{"formula": "Cd2ZnSe2S", "sg": "No. 36", "case": "Mn_{i}", "xc": "r2SCAN+rVV10", "relaxation volume of one Mn interstitial [Å³]": 17.9, "M_tot(host cell + one Mn atom) − M_tot(host cell) [Bohr magnetons]": 4.89}